Simulation summary

When a C atom (in C8H13HfO; bonded to 3 H and Hf) of the adsorbed product of the step O-H* + Hf(MeCp)2Me(OMe) → O-Hf(MeCp)Me(OMe)* + MeCpH on α-cristobalite SiO2(101) slab with single (Q3) silanols at a coverage of 4.9 nm⁻² (adsorbed at an areal density of 0.61/nm²) is calculated with HSE06 ΔSCF on r²SCAN+rVV10 geometries (remark: not checked against measurements; the product may have lower forms), the core-level C 1s binding-energy shift (relative to C bonded to 3 H and Hf in gaseous Hf(MeCp)2Me(OMe)) is 0.46 eV.
We ran r²SCAN ΔSCF on r²SCAN+rVV10 geometries on a C atom (in C4H11OSi; bonded to 3 H and Si, and to Ru of the surface) of reacted SiMe3(OEt) (split into C4H11OSi (on Ru) and CH3 (on Ru)) on uncovered (0001) face of ruthenium (adsorbed at an areal density of 0.99/nm²) (remark: not checked against measurements; other products may be lower) and found that its core-level C 1s binding-energy shift (relative to C bonded to 3 H and Si in gaseous SiMe3(OEt), after adding the adsorbate-free surface's work function) is -1.18 eV, its initial-state part of the C 1s shift (relative to C bonded to 3 H and Si in gaseous SiMe3(OEt), after adding the adsorbate-free surface's work function) is 1.61 eV and its final-state (screening) part of the C 1s shift (relative to C bonded to 3 H and Si in gaseous SiMe3(OEt), after adding the adsorbate-free surface's work function) is -2.79 eV.
We ran PBEsol ΔSCF on r²SCAN+rVV10 geometries on a C atom (bonded to O and Co; one of 2 alike) of intact adsorbed Co(CO)3(NO) on bare Si(100) in the p(2×2) buckled-dimer reconstruction (adsorbed at an areal density of 0.85/nm²) (remark: not checked against measurements; less sure, as electrons probably drifted into a level that the hole pulls down) and found that its C 1s core-electron binding energy shift (ΔCEBE) relative to the C with bonded neighbours O and Co in Co(CO)3(NO) vapour is -2.35 eV.
We ran r²SCAN ΔSCF on r²SCAN+rVV10 geometries on a C atom (bonded to 3 H and B; C-B 1.61 Å) of intact adsorbed BMe3 on a-Al2O3 (7.2 OH/nm²) (adsorbed at an areal density of 0.90/nm²) (remark: not checked against measurements; one small patch, and a learned potential made the glass; the surface is metastable, as it has a lower form) and found that its core-level C 1s binding-energy shift (relative to C bonded to 3 H and B in gaseous BMe3) is -1.78 eV, its initial-state part of the C 1s shift (relative to C bonded to 3 H and B in gaseous BMe3) is -0.94 eV and its final-state (screening) part of the C 1s shift (relative to C bonded to 3 H and B in gaseous BMe3) is -0.84 eV.
We ran RPBE ΔSCF on r²SCAN+rVV10 geometries on a C atom (in C4H4S; bonded to H and 2 C, and to Mo of the surface; C-C 1.43 to 1.44 Å, C-surface Mo 2.25 Å) of reacted thiophene (rearranged) on uncovered (110) face of molybdenum (adsorbed at an areal density of 0.89/nm²) (remark: not checked against measurements; other products may be lower) and found that its core-level C 1s binding-energy shift (relative to C bonded to H and 2 C in gaseous thiophene, after adding the adsorbate-free surface's work function) is -1.64 eV.
When a C atom (in C8H13HfO; bonded to 3 H and O) of the adsorbed product of the step O-H* + Hf(MeCp)2Me(OMe) → O-Hf(MeCp)Me(OMe)* + MeCpH on hydroxylated monoclinic HfO2(-111) surface (2.3 terminal OH/nm², 2.3 bridging OH/nm²) (adsorbed at an areal density of 0.76/nm²) is calculated with HSE06 ΔSCF on r²SCAN+rVV10 geometries (remark: not checked against measurements; the product may have lower forms), the core-level C 1s binding-energy shift (relative to C bonded to 3 H and O in gaseous Hf(MeCp)2Me(OMe)) is -0.32 eV.